We ran r²SCAN on ZrPd15Bi4 (space group P4/mmm) and found that its 6p-projected electron count per Bi site in the occupied bands is 3.0 and its bismuth 6p band centre (filled states only, Fermi level at zero) is -4.63 eV.

We ran r²SCAN+U on RbMnPuCl6 (space group P-31c) and found that its mean Bader charge on rubidium atoms is 0.90 e, its mean Bader charge on manganese atoms is 1.47 e, its mean Bader charge on plutonium atoms is 2.07 e and its mean Bader charge on chlorine atoms is -0.74 e.

When CsCl-type ThAs is calculated with r²SCAN, the plasma frequency ω_p is 4.24 eV, the rms Fermi velocity ⟨v_F²⟩^(1/2) is 5.74 ×10⁵ m/s, the product of electrical resistivity ρ and carrier mean free path λ is 16.2 ×10⁻¹⁶ Ω m² and the spin polarization P of the electric current is 19 %.

When Zr3CdH (space group Pm-3m) is calculated with r²SCAN, the plasma frequency ω_p is 3.41 eV, the rms Fermi velocity ⟨v_F²⟩^(1/2) is 4.54 ×10⁵ m/s and the product of electrical resistivity ρ and carrier mean free path λ is 19.4 ×10⁻¹⁶ Ω m².

When NH4B3O5 (space group C2/c) is calculated with HSE06, the calculated direct band gap is 7.68 eV and the calculated band gap in the presence of spin-orbit coupling is 7.68 eV.

We ran r²SCAN on MnNi5Rh2 (space group Pbam) and found that its resistivity × MFP, worst axis is 12.3 ×10⁻¹⁶ Ω m² and its spin polarization P of the electric current is 54 %.

We ran r²SCAN+rVV10 on Sr4As2O (space group P21/m) and found that its electric field gradient V_zz at O is 0.88 ×10²¹ V/m², its η of the EFG at O is 0.80, its abs(C_Q) for O is 0.544 MHz and its frequency of the uppermost O NQR line is 0.149 MHz.

We ran HSE06 on BaTiO3 (space group C2221) and found that its calculated band gap E_g is 3.60 eV. As measured, BaTiO3 (P4mm) has a band gap of 3.2 eV (undoped).

We ran r²SCAN on MgAgIn2 (space group R-3m) and found that its mean Bader charge on magnesium atoms is 1.39 e, its mean Bader charge on silver atoms is -0.25 e and its mean Bader charge on indium atoms is -0.57 e.

We ran HSE06 on CrZrVO6 (space group P42nm) and found that its calculated direct band gap is 2.17 eV.

We ran r²SCAN on ScTi5 (space group P-62m) and found that its volume-specific absorption cross-section σ_abs/V of a small sphere in H₂O (400–700 nm) is 13 μm²/μm³ and its volume-specific absorption cross-section σ_abs/V of a small sphere in H₂O (700–1350 nm) is 4.0 μm²/μm³.

We ran r²SCAN+rVV10 on K2NaP (space group P63/mmc) and found that its abs(C_Q) for Na is 5.40 MHz, its frequency of the uppermost Na NQR line is 2.70 MHz, its electric field gradient V_zz at P is 0.159 ×10²¹ V/m² and its η of the EFG at P is 0.00.

When Cs2Se (space group Fdd2) is calculated with r²SCAN+rVV10, the mean Bader charge on cesium atoms is 0.74 e and the mean Bader charge on selenium atoms is -1.47 e.

When Cd(H2PO2)2 (space group C2/c) is calculated with r²SCAN+rVV10, the elastic stiffness constant C44 is 13.2 GPa, the elastic stiffness constant C55 is 10.8 GPa, the elastic stiffness constant C66 is 5.2 GPa, the elastic stiffness constant C15 is 4.1 GPa, the elastic stiffness constant C25 is 0.3 GPa and the elastic stiffness constant C35 is -0.7 GPa.

We ran r²SCAN on Cu3Ag (space group C2/m) and found that its real relative permittivity (n² − k²) at 633 nm is -11 and its imaginary part of the dielectric function at 633 nm is 6.6.

We ran r²SCAN on La3IrIn2 (space group Cmmm) and found that its electric field gradient V_zz at In is -8.22 ×10²¹ V/m², its η of the EFG at In is 0.89, its abs(C_Q) for In is 153 MHz and its frequency of the uppermost In NQR line is 23.8 MHz.

When La2FeSn4 (space group Amm2) is calculated with r²SCAN, the avg. Bader vol. (La) is 24.5 Å3, the avg. Bader vol. (Fe) is 16.3 Å3 and the avg. Bader vol. (Sn) is 31.1 Å3.

We ran r²SCAN+rVV10 shifted to the HSE06 gap on RbPbAs (space group P3m1) and found that its refractive index for 589 nm light polarised normal to the c axis is 3.76 and its n_c(589 nm) is 2.71.

We ran r²SCAN+U on LiW6CCl18 (space group P1) and found that its dE_g/dP is -26.3 meV/GPa, its calculated band-gap deformation potential dE_g/d ln V is 0.31 eV, its calculated volume deformation potential of the minimum direct band gap is 0.43 eV, its volume scaling exponent of the magnetic moment is 0.26 and its B is 11.6 GPa.

We ran r²SCAN on Sr2IrIn (space group Amm2) and found that its resistivity × MFP, worst axis is 48.4 ×10⁻¹⁶ Ω m².

When ScCoSb (space group P-62m) is calculated with r²SCAN, the bulk modulus K is 105 GPa.

When SrAl2TeO6 (space group C2/c) is calculated with r²SCAN, the dE_g/dP is 10.6 meV/GPa, the calculated band-gap deformation potential dE_g/d ln V is -0.75 eV, the calculated volume deformation potential of the minimum direct band gap is -0.78 eV and the B is 70.9 GPa.

We ran r²SCAN+rVV10 shifted to the HSE06 gap on C32H26CuN8O10 (space group P-1) and found that its refractive index in the long-wavelength limit is 1.73, its optical permittivity ε_opt is 3.00, its refractive index at 589 nm is 1.77, its optical birefringence (λ → ∞) is 0.322, its Δn at 589 nm is 0.361 and its Abbe number V_d is 25.

We ran HSE06 on LiCu3Br4 (space group I-42m) and found that its calculated direct band gap is 2.81 eV and its calculated band gap in the presence of spin-orbit coupling is 2.79 eV.